Calculated properties

Cd2SiGeO6 (R-3), R-3 order with 100% unlike pairs by DFT-LDA (remark: doubtful: it includes the strain energy of another functional's geometry) -> energy relative to the R3 order 0.986 meV/atom
Ge2AlTaO6 (R-3), R-3 ordering, 100% unlike pairs by rev-vdW-DF2 -> energy relative to the R3 order 0.085 meV/atom